First-principles data

At the PBE0-D3(BJ) level, gaseous BeI2 shows an interatomic distance between the central beryllium atom and the iodine atom of the ligand of 2.159 angstrom, an IAO net atomic charge on the central beryllium atom of 1.34 e and a QTAIM atomic charge q(Be) at the central atom of 1.62 e.